With r²SCAN, we obtain for ordered LaAl0.75Ga0.25 [C2/m] a Debye temperature from elastic constants of 277.4 K.